DFT results

Q: What does r2SCAN+rVV10 give for TiFeCoAl intermetallic (space group F-43m, cubic)?
A: The B0 is 211 GPa.

Q: What does r2SCAN+U give for Ca2Cu6Pt7AuO24 (space group P-1) (remark: the magnetic order is undecided)?
A: The magnetic moment is 0.08 μB per atom.

Q: What does r2SCAN+rVV10 give for B2S4W (space group P-6, hexagonal)?
A: The formation enthalpy is -0.64 eV atom⁻¹.

Task: estimate the HSE06 result for beryllium gallium oxide (BeGa2O4) (space group Cc, monoclinic).
Answer: computed smallest direct gap 4.95 eV

Task: estimate the r²SCAN result for N17Nb5O4Ti14 (space group P3m1, trigonal).
Answer: mass density 5.88 g/cm3, energy relative to competing phases 45 meV atom⁻¹, energy of cohesion 6.72 eV atom⁻¹ and electronic DOS g(EF) 0.40 per eV per atom

Q: What does r2SCANh give for zinc tantalum oxide (Zn2Ta2O7) (space group C2/c, monoclinic)?
A: The formation enthalpy is -2.54 eV atom⁻¹.

Task: estimate the r²SCAN result for a (1 1 2) slab of BaAu3Ga4 intermetallic (space group P4/mmm, tetragonal).
Answer: electron work function 3.78 eV

Q: What does r²SCAN give for Cs2AgGe3Sb (space group P213)?
A: The modulus of rigidity (G) is 12 GPa and the elastic modulus is 30 GPa.

Q: What does the study of adsorption in HSE06+D4 (starting from r2SCAN's structures) give for a (3 1 -2) slab of tantalum niobium carbide (Ta2Nb3C4) (space group C2/m, monoclinic)?
A: The HSE06+D4 adsorption energy of oxygen is -1.33 eV.

Task: estimate the r²SCAN result for a (0 0 1) slab of Ti2TaRe2Au2 intermetallic (space group I4/mmm, tetragonal).
Answer: adsorption energy of intact H2O (r²SCAN) -0.29 eV

Task: estimate the HSE06 result for As2Se3 (space group C2/m, monoclinic).
Answer: computed VBM–CBM gap 1.06 eV
Experimentally, As2Se3 (amorphous) has an optical gap of 1.8 eV (approximate).

Q: What does r2SCAN+rVV10 give for AgAsSr3Te2 (space group P6_3/mmc, hexagonal)?
A: The V/N is 31.3 Å^3/atom.

Q: What does r²SCAN give for the (110) surface of Ti5S4 (space group I4/m) (slab: large)?
A: The Cl adsorption energy (r2SCAN) is -1.96 eV, the r2SCAN Ead(OH) is -1.45 eV and the difference in adsorption energy (Cl minus OH) at the r2SCAN level is -0.51 eV.

Task: estimate the r2SCAN+rVV10 result for manganese niobium sulfide (MnNb7S16) (space group Pmma, orthorhombic).
Answer: B0 48 GPa

Q: What does r²SCAN give for a (1 0 -1) slab of yttrium aluminum telluride (Y4AlTe3) (space group P2/c, monoclinic)?
A: The adsorption energy of intact NH3 (r²SCAN) is -1.09 eV.

Q: What does r²SCAN give for the Ag8CdGa6Mg16PbS32(1 -1 0) surface (space group P1, triclinic)?
A: The surface energy per unit area is 0.51 J m⁻².